First-principles data

crystal, space group, theory, volume [Å³ per atom]
ZnSnO2, P4mm, rev-vdW-DF2, 17.2